revTPSS run on Au2Nb4N3 (space group R-3m) finished: net spin moment = 0.00 μB per atom
r²SCAN run on O5 S1 Se1 Sm2 Zr2 (space group No. 107) (remark: 4f moments left out) finished: net spin moment = 0.00 μB per atom
r²SCAN run on Ag6 Pd5 Sb1 (space group No. 123) finished: net spin moment = 0.00 μB per atom
r²SCAN run on Lu7 N16 Zr8 (space group No. 166) finished: net spin moment = 0.00 μB per atom
r2SCANh run on La16CuIr7O48 (space group P-1) (remark: the magnetic order is undecided) finished: net spin moment = 0.08 μB per atom
r²SCAN run on K3Pt10Si5 (space group R32) finished: net spin moment = 0.00 μB per atom
r²SCAN run on Bi3 O1 Zr5 (space group No. 193) finished: net spin moment = 0.00 μB per atom
r²SCAN run on Al3SbTe6 (space group P-31c) finished: net spin moment = 0.00 μB per atom
HSE run on NaAgGeF6 (space group P-31c) finished: net spin moment = 0.00 μB per atom
r2SCAN+U run on Gd1 K1 Ni12 O32 Zn6 (space group No. 8) (remark: the magnetic order is undecided) finished: net spin moment = 0.13 μB per atom
r2SCANh run on KHf2N3 (space group I4/mmm) finished: net spin moment = 0.00 μB per atom
r2SCAN+rVV10 run on C3 Sc3 Ta1 (space group No. 160) (remark: the magnetic order is undecided) finished: net spin moment = 0.06 μB per atom
r2SCAN+rVV10 run on ordered Mg0.25Hg0.75Se (space group No. 215) finished: net spin moment = 0.00 μB per atom
r²SCAN run on Cr2 Nb1 O6 (space group No. 136) finished: net spin moment = 0.56 μB per atom
r²SCAN run on Al1 Ga2 Ni3 (space group No. 191) finished: net spin moment = 0.00 μB per atom
r2SCANh run on Be12 Ge1 Se16 Zn3 (space group No. 217) finished: net spin moment = 0.00 μB per atom
rev-vdW-DF2 run on Pt1 Se4 (space group No. 14) finished: net spin moment = 0.00 μB per atom
r²SCAN run on ErAgSn (space group P63mc) (remark: 4f moments left out) finished: net spin moment = 0.00 μB per atom
HSEsol run on As1 O4 Tl3 (space group No. 173) finished: net spin moment = 0.00 μB per atom
GGA-PBEsol run on Al (space group P4132) finished: net spin moment = 0.00 μB per atom
r2SCAN+rVV10 run on Bi2 Mg1 O4 (space group No. 135) finished: net spin moment = 0.00 μB per atom
r2SCAN+rVV10 run on In1 S1 (space group No. 164) finished: net spin moment = 0.00 μB per atom
r2SCAN+rVV10 run on Cs2 Li1 Se1 Si1 (space group No. 111) finished: net spin moment = 0.00 μB per atom
r2SCAN+rVV10 run on Cs2 Sb2 Th1 (space group No. 72) finished: net spin moment = 0.00 μB per atom
r²SCAN run on NbSbO5 (space group P-1) finished: net spin moment = 0.00 μB per atom
r²SCAN run on RbSc2Ti3N6 (space group P-3m1) finished: net spin moment = 0.00 μB per atom
r²SCAN run on Pt1 Sb1 Sr1 (space group No. 187) finished: net spin moment = 0.00 μB per atom
r²SCAN run on Ge1 Mn1 Ta1 (space group No. 189) (remark: the magnetic order is undecided) finished: net spin moment = 0.27 μB per atom
r²SCAN run on B8 Cs1 F32 Li1 Mg3 (space group No. 147) finished: net spin moment = 0.00 μB per atom
r²SCAN run on Ni8 Sb8 Zr7 (space group No. 216) finished: net spin moment = 0.00 μB per atom
r²SCAN run on Ac1 Cs2 H6 Na1 (space group No. 225) finished: net spin moment = 0.00 μB per atom
r²SCAN run on LuY2AlO6 (space group P21/c) finished: net spin moment = 0.00 μB per atom